Simulation summary

1. BaTiN2 (space group P4/nmm): r2SCAN V/N 16.0 Å3/atom